Simulation summary

Al14Ca11O32 (C2), V_O center, 4c lattice site at (0.22, 0.3, 0.63) in reduced coordinates
functional: DD-RSH-CAM
remark: further charges may be stable
transition level above valence band (+2/+1): 4.18 eV
transition level below conduction band (+2/+1): 3.20 eV
transition level above valence band (+1/0): 4.99 eV
transition level below conduction band (+1/0): 2.38 eV

Ir3MnCa2(01-12) (R-3m), terminated by half a layer of MnIr over Ca
functional: r²SCAN
work function: 3.34 eV

CaFe3O5 (Cmcm), (130) surface, ending in CaO over 2 O
functional: r2SCAN+U
surface energy: 0.92 J/m²

α-AlLiSi2O6(11-1), terminated by Li over O
functional: r²SCAN
surface energy: 1.40 J/m²